We ran r2SCAN meta-GGA on titanium disilicide (TiSi2) (Fddd) (C54 structure, b < a < c, uniaxial strain perpendicular to (100), in-plane lattice parameters fixed) and found that its longitudinal modulus (at small strain) is 328 GPa.